r2SCAN+rVV10 on rescaled rev-vdW-DF2 geometries gives one germanium atom incorporated substitutionally on the silicon sublattice of tetragonal MoSi2 at 2.3 Å below the Mo/Si-terminated (110) surface (remark: the same calculation in rev-vdW-DF2 missed its lab check on pure metals) an E_f(Ge_Si) with respect to solid Ge and Si of 0.72 eV and a ΔE_seg (this site minus the equivalent site at 4.5 Å depth) of 0.07 eV.